DFT results

Task: estimate the r²SCAN result for orthorhombic potassium pentafluorobismuthate(III) (space group Pnma).
Answer: total (electronic + ionic) dielectric constant 9.1

Q: What does r²SCAN+rVV10 give for tetragonal Sn4CaTe5 (space group I4/mmm) (remark: has imaginary modes; without LO-TO splitting)?
A: The highest Γ-point phonon frequency is 170 cm-1.

Q: What does r²SCAN+rVV10 give for monoclinic PaLa2Cs2Se6 (space group C2/m) (at 300 K)?
A: The lattice thermal conductivity along the a axis within a single 100 nm grain is 1.3 W m⁻¹ K⁻¹, the b-axis κph within one 100 nm crystallite is 1.2 W m⁻¹ K⁻¹ and the intragrain lattice thermal conductivity along c for a grain size of 100 nm is 0.73 W m⁻¹ K⁻¹.

Task: estimate the r²SCAN result for cubic RhPTe (space group P213) (at 600 K).
Answer: percentage ratio of third-order to harmonic forces under classical thermal sampling 17, four-phonon percentage of the total scattering rate of heat-carrying phonons 4 and percent of lattice heat conduction due to interband phonon tunneling 1